When Ag5Te4 (space group I4/m) is calculated with r2SCAN, the plasma energy ħω_p is 3.52 eV, the Fermi-surface rms average of vF is 5.08 ×10⁵ m/s, the figure of merit ρ0λ is 21.2 ×10⁻¹⁶ Ω m², the smallest intraband plasma frequency is 3.38 eV, the maximum Drude plasma frequency is 3.79 eV and the ρ × λ (best axis) is 18.5 ×10⁻¹⁶ Ω m². We ran r2SCAN on MgAg4Au2 (space group P1) and found that its Bader partial charge averaged over Mg sites is 1.60 e, its Bader partial charge averaged over Ag sites is -0.12 e and its Bader partial charge averaged over Au sites is -0.55 e. We ran r2SCAN on Cs2RbAlH6 (space group Fm-3m) and found that its Bader partial charge averaged over Cs sites is 0.79 e, its Bader partial charge averaged over Rb sites is 0.77 e, its Bader partial charge averaged over Al sites is 2.34 e and its Bader partial charge averaged over H sites is -0.78 e. We ran r2SCAN+rVV10 on CsAgHfSe3 (space group P21/m) and found that its electric field gradient (EFG) Vzz at cesium nuclei is -6.92 ×10²¹ V/m², its asymmetry parameter of the electric field gradient at Cs is 0.90, its magnitude of the Cs quadrupole coupling constant is 0.574 MHz, its position of the highest-frequency peak in the cesium NQR spectrum is 0.112 MHz, its electric field gradient (EFG) Vzz at silver nuclei is -0.58 ×10²¹ V/m² and its asymmetry parameter of the electric field gradient at Ag is 0.18. We ran r2SCAN shifted to the HSE06 gap on Fr2AsOF5 (space group I4mm) and found that its refractive index for 589 nm light polarised normal to the c axis is 1.52 and its index of refraction for c-polarized light (589 nm) is 1.53. When Sr2Cu4GaSi3 (space group P-4m2) is calculated with r2SCAN (remark: metallic, and in good metals electrons carry most of the heat), the B/G ratio is 1.69, the longitudinal wave speed cL is 5.25 km/s, the vt is 3.02 km/s, the average elastic wave velocity vm is 3.36 km/s, the Debye characteristic temperature is 385 K and the κ_min is 0.93 W/m·K. When BaBi2 (space group P21/m) is calculated with r2SCAN+rVV10, the interband ε2 at 0.5 eV is 12, the interband ε2 at 0.75 eV is 13, the interband ε2 at 1 eV is 14, the interband ε2 at 1.25 eV is 23, the interband ε2 at 1.5 eV is 21 and the interband ε2 at 2 eV is 19. We ran r2SCAN on γ′-Ni3Al and found that its dNN(Ni–Al) is 2.49 angstrom and its shortest Ni–Ni distance is 2.49 angstrom. We ran r2SCAN on Sc4CuC2 (space group Cmcm) and found that its avg. Bader vol. (Sc) is 11.6 Å^3, its avg. Bader vol. (Cu) is 28.1 Å^3 and its avg. Bader vol. (C) is 18.9 Å^3. When ScAu5Zn6 (space group Immm) is calculated with r2SCAN, the hyperbolic window width is 0.00 eV and the average imaginary part of the interband relative permittivity (800–2500 nm) is 57. We ran r2SCAN on GdNiSi2 (space group Cmcm) and found that its elastic tensor component C11 is 195 GPa, its elastic tensor component C12 is 91.0 GPa, its elastic tensor component C13 is 66.1 GPa, its elastic tensor component C22 is 210 GPa, its elastic tensor component C23 is 103 GPa and its elastic tensor component C33 is 231 GPa. When Ca3LaBi3 (space group P213) is calculated with r2SCAN+rVV10, the dE_g/dP is -21.9 meV/GPa, the calculated change in band gap per unit volumetric strain is 0.93 eV, the calculated derivative of the smallest direct gap with respect to ln V is 1.38 eV and the hydrostatic bulk modulus is 42.3 GPa. When Co2Pd2Pt3 (space group C2/m) is calculated with r2SCAN, the elastic tensor component C44 is 123 GPa, the elastic tensor component C55 is 78.2 GPa, the elastic tensor component C66 is 107 GPa, the elastic tensor component C15 is -25.9 GPa, the elastic tensor component C25 is -10.4 GPa and the elastic tensor component C35 is 11.0 GPa. When Sc2MgNb (space group Cmmm) is calculated with r2SCAN, the 3d orbital population per Sc atom (occupied states) is 1.9, the barycentre of the filled part of the Sc 3d band referenced to the Fermi energy is -1.14 eV, the 4d orbital population per Nb atom (occupied states) is 4.4 and the barycentre of the filled part of the Nb 4d band referenced to the Fermi energy is -1.40 eV. We ran r2SCAN+rVV10 on Li2TlPdBr6 (space group P-1) and found that its Pd-projected spin moment magnitude from a calculation with spin-orbit coupling is 0.48 μ_B. We ran r2SCAN+rVV10 on C11H14AuCl4NOS (space group P-1) and found that its formation energy is -0.23 eV atom⁻¹.